Calculated properties

Formula, Symmetry, System, Theory, Remark, Result
Zr3CuAuIn, Pmma, 2 + 2 superlattice, DFT (r2SCAN), -, N(E) within ~0.4 eV of E_F 0.858 states/eV per atom
LaSc3As4, Cmmm, -, hybrid DFT (HSE06), -, N(E) within ~0.4 eV of E_F 0.083 states/eV per atom
TiN, P-62m, -, DFT (PBEsol), -, N(E) within ~0.4 eV of E_F 0.672 states/eV per atom
Y4PdPtAl2, Pmm2, 2/2 superlattice, DFT (r2SCAN), -, N(E) within ~0.4 eV of E_F 0.838 states/eV per atom
Y3Ru2Zn, P4/mmm, -, DFT (PBEsol), "doubtful: the average over energy may be far from the value at the Fermi level itself, and can even change the other way", N(E) within ~0.4 eV of E_F 0.625 states/eV per atom
CdSc2O, R-3m, -, DFT (PBEsol), -, N(E) within ~0.4 eV of E_F 0.591 states/eV per atom; arithmetic mean of the Voigt and Reuss shear moduli 50.25 GPa; VRH Young's modulus 129.6 GPa; elastic tensor component C11 195.8 GPa; elastic tensor component C12 53.86 GPa; elastic tensor component C13 58.80 GPa
Sc2Ti2GaGe, P4/nmm, 2/2 superlattice, AM05, -, N(E) within ~0.4 eV of E_F 1.024 states/eV per atom
Zn2Si, Fm-3m, -, LDA (VWN), -, N(E) within ~0.4 eV of E_F 0.234 states/eV per atom